Calculated properties

hafnium zirconium silicide Hf3ZrSi4 (Pm) by DFT-r2SCAN => L* 75, CIELAB a* (+ red, − green) 2, colour coordinate b* 6, CIE 1976 a,b chroma 6
MnPt3 (I4/mmm) by DFT-r2SCAN => maximum local spin magnetic moment μ_spin within a sphere 4.02 Bohr magnetons; vs expt.: MnPt3 (Cu3Au type, Pm-3m): ordered moment = 3.64 μB (for Mn)
Sc3Pt4In4 (Immm) by DFT-r2SCAN => cell volume per atom 19.7 A^3/atom
Nb3SeI3Br3Cl (P3m1) by r2SCAN+rVV10 shifted to the HSE06 gap => calculated offset of the absorption onset above the band gap 0.00 eV, optical absorption edge at 10 μm⁻¹ (direct transitions only) 1.71 eV, absorption coefficient at 589 nm from direct transitions 14 per μm, ideal PCE at 0.5 μm absorber thickness (direct transitions only) 32.1 %
SrMnP2O7 (P21/c) by r2SCAN+U => magnitude of e²qQ/h at the Mn site 50.8 MHz, highest Mn NQR frequency 14.9 MHz
intermetallic Y4Ni3Al (Pmm2) by DFT-r2SCAN => Im ε_inter at ħω = 0.5 eV 72, Im ε_inter at ħω = 0.75 eV 56, Im ε_inter at ħω = 1 eV 37, Im ε_inter at ħω = 1.25 eV 33, Im ε_inter at ħω = 1.5 eV 24, Im ε_inter at ħω = 2 eV 16
titanium nickel arsenide TiNiAs (Pnma) by DFT-r2SCAN => L* 76, CIELAB a* (+ red, − green) 3, colour coordinate b* 0.00, CIE 1976 a,b chroma 3
Sr6CaSn3N2 (Cmmm) by DFT-r2SCAN => N_4d(E_F) of Sr in states/(eV·Sr atom) 0.060, N_3d(E_F) of Ca in states/(eV·Ca atom) 0.021, N_5s(E_F) of Sn in states/(eV·Sn atom) 0.027, N_5p(E_F) of Sn in states/(eV·Sn atom) 0.19, N_2p(E_F) of N in states/(eV·N atom) 0.043
intermetallic Sr3Au4Ga4 (Immm) by DFT-r2SCAN => plasma frequency ω_p 4.25 eV, root-mean-square Fermi velocity 5.66 ×10⁵ m/s, ρ_0 × λ 16.8 ×10⁻¹⁶ Ω m², minimum plasma frequency 3.17 eV, plasma frequency along the direction where it is highest 4.76 eV, figure of merit ρλ along the optimal transport axis 13.1 ×10⁻¹⁶ Ω m²
nickel cobalt selenide Ni2CoSe6 (C2/m) by r2SCAN+rVV10 => shortest Co–Se bond length 2.34 Å, shortest Ni–Se bond length 2.36 Å
intermetallic MoFe2 (Fd-3m) by DFT-r2SCAN => net magnetic moment μ 1.77 Bohr magnetons per atom
scandium hafnium vanadium oxide ScHfV2O6 (P1) by r2SCAN+U => avg. Bader charge (Sc) 2.09 e, avg. Bader charge (Hf) 2.66 e, avg. Bader charge (V) 1.75 e, avg. Bader charge (O) -1.38 e
thulium copper germanide TmCu2Ge2 (I4/mmm) by DFT-r2SCAN => reflectance dip wavelength 510 nm, dip reflectivity R_dip 44 %
strontium iron fluoride SrFeF6 (P-1) by r2SCAN+U => magnetization 0.46 T
intermetallic Sc2CoPd (Fm-3m) by DFT-r2SCAN => electronic DOS at the Fermi energy 0.46 per eV per atom
La6Sb2Se3Si (C2/m) by r2SCAN+rVV10 => N_5d(E_F) of La in states/(eV·La atom) 0.52, N_4f(E_F) of La in states/(eV·La atom) 0.079, N_3p(E_F) of Si in states/(eV·Si atom) 0.11, N_5s(E_F) of Sb in states/(eV·Sb atom) 0.001, N_5p(E_F) of Sb in states/(eV·Sb atom) 0.085, N_4p(E_F) of Se in states/(eV·Se atom) 0.049